Within evGW0@r2SCAN, ordered ZnSn0.5Si0.5WO6 in No. 147 is found to have a computed direct band gap of 4.287 eV.

CsAg2CdF5 in No. 71 was studied in HSE06, where its computed direct band gap equals 3.261 eV and its optical transition energy (median) equals 12.97 eV.

Within r2SCAN, AlBiSe in Pnma (on the lattice of AlBiTe) is found to have a computed direct band gap of 1.449 eV.

ordered CsBaAs0.5Sb0.5 in No. 99 was studied in HSE06, where its computed direct band gap equals 1.618 eV.

BaAg4Se3 in Cmcm was studied in r2SCAN, where its computed direct band gap equals 0.430 eV.

Within evGW0@r2SCAN, ordered Ba0.25Sr0.75O2 in No. 25 (+2.25% shear strain between [001] and [100]) is found to have a computed direct band gap of 5.825 eV and an optical transition energy (median) of 12.92 eV.

MgSn5O6 in P4mm (+1% biaxial strain in the (001) plane) was studied in r2SCAN, where its computed direct band gap equals 1.654 eV.

Ge3H12AlN in R3m was studied in evGW@r2SCAN, where its computed direct band gap equals 7.865 eV.

Within HSE06, LaMoN3 in No. 11 (+1% biaxial strain in the (001) plane) is found to have a computed direct band gap of 2.414 eV.

Within LAK, LaScAl2O6 in No. 164 (+0.5% uniaxial strain along [11-20]) is found to have a computed direct band gap of 4.426 eV.

SrO2 in No. 62 (+0.8% biaxial strain in the (001) plane) was studied in TPSSh, where its computed direct band gap equals 4.438 eV and its optical transition energy (median) equals 11.29 eV.

H4SnNI3 in R3 was studied in HSE06, where its computed direct band gap equals 2.327 eV and its directionally averaged hole effective mass (harmonic mean) equals 0.362 m_0.

LiLu2NbO6 in P21/c (on the lattice of LiLa2NbO6) was studied in HSE06, where its computed direct band gap equals 5.209 eV and its directionally averaged hole effective mass (harmonic mean) equals 3.446 m_0.

C2N2O6Se2 in C2/c (on the lattice of C2N2O6S2) was studied in MN15, where its computed direct band gap equals 7.211 eV.

InSeCl7 in No. 1 (at 3 GPa) was studied in r2SCAN0, where its computed direct band gap equals 5.057 eV.

Lu2ScAuO6 in No. 2 was studied in LDA+U, where its computed direct band gap equals 1.943 eV.